{"compound": "(101) face of α-cristobalite (SiO2) bearing 4.9 single silanols (≡Si–OH) per square nanometre", "system": "reaction O-SiH2(NHtBu)* + OH → O-SiH(NHtBu)* + H2O (hydrogen abstraction by a radical; following O-H* + SiH2(NHtBu)2 → O-SiH2(NHtBu)* + tBuNH2; the grafted Si is bonded to one O of the surface), in-plane supercell area of 1.63 nm²", "method": "HSE06-D3(BJ)//r2SCAN+rVV10 with a ωB97M-V cluster correction", "remark": "not checked against measurements; no saddle was found", "largest energy rise from any state to any later state along the reaction coordinate, including product desorption [eV]": 0.10}
{"compound": "hydroxylated bixbyite In2O3(111) with 3.4 bridging OH/nm²", "system": "reaction O-H* + ZrCp(NMe2)3 → O-Zr(C5H5)(NMe2)2* + HNMe2 (first ligand exchange), A = 1.78 nm² per surface cell", "method": "RPBE//r2SCAN+rVV10", "remark": "r2SCAN+rVV10 missed its lab check on barriers; a barrierless path may exist; the path ends above the lowest product, and the step's own rise may be far lower", "overall barrier height, largest energy difference between any state and a later, higher one, counting desorption [eV]": 1.33}
{"compound": "α-AlF3, (11-20) surface", "system": "ligand transfer F* + B(CH3)3 → CH3* + BF(CH3)2, which hands CH3 to a top Al atom (originally bonded to 5 F), surface area of 1.39 nm² per cell", "method": "rev-vdW-DF2//r2SCAN+rVV10", "remark": "r2SCAN+rVV10 missed its lab check on barriers; a more strongly bound state lies off this path", "maximum energy climb along the path through desorption, from any state to a later one [eV]": 0.69}
{"compound": "HfF4(100) slab", "system": "ligand transfer F* + SiI4 → I* + SiFI3, which hands I to a top Hf atom (originally bonded to 6 F), surface area of 1.52 nm² per cell", "method": "r2SCAN+rVV10", "remark": "this method missed its lab check on barriers; the product has a lower form", "maximum energy climb along the path through desorption, from any state to a later one [eV]": 0.90}
{"compound": "ZnF2(110)", "system": "ligand transfer F* + SOCl2 → Cl* + SOFCl, which hands Cl to a top Zn atom (originally bonded to 5 F), 1.65 nm² cell", "method": "r2SCAN+rVV10", "remark": "this method missed its lab check on barriers; a lower path may exist; a more strongly bound state lies off this path", "maximum energy climb along the path through desorption, from any state to a later one [eV]": 0.99}
{"compound": "subsurface F migration toward the (111) surface of Cu", "system": "F adlayer at 5.9 at./nm² (3 at./cell), only the most weakly held atom starting below the surface, from its energetically preferred site within a depth of 2.15 Å to its preferred surface site", "method": "RPBE on rescaled rev-vdW-DF2 geometries", "remark": "not checked against measurements; a host atom moved far off its site; metastable, as a structure with another adatom moved lies lower; a lower route may have been missed; the saddle leads to a state with another adatom moved", "overall electronic energy barrier (w/o ZPVE) [eV]": 0.05}
{"compound": "near-surface H diffusion into the Si-terminated PtSi(011) slab", "system": "b<a<c axes, the most weakly bound of 8 adsorbed H atoms per cell (10.1 atoms/nm²), the others staying on the surface, from the minimum-energy site in the 0–2.37 Å depth range to the minimum-energy site in the 2.37–4.73 Å depth range", "method": "BEEF-vdW on rescaled rev-vdW-DF2 geometries", "remark": "not checked against measurements", "overall electronic energy barrier (w/o ZPVE) [eV]": 0.40}
{"compound": "out-diffusion of B at Si-terminated C49-TiSi2(021)", "system": "axes a < c < b, 1.2 B atoms/nm², from its most stable site 2.37 to 4.73 Å deep to that up to 2.37 Å deep", "method": "rev-vdW-DF2", "remark": "not checked against measurements; the real surface would probably be partly covered by its own adatoms; a host atom moved far off its site; the saddle leads to a state with a displaced host atom", "overall electronic energy barrier (w/o ZPVE) [eV]": 1.21, "ΔZPE‡ [eV]": -0.02, "pre-exponential factor at 300 °C [s⁻¹]": 6.9e+12}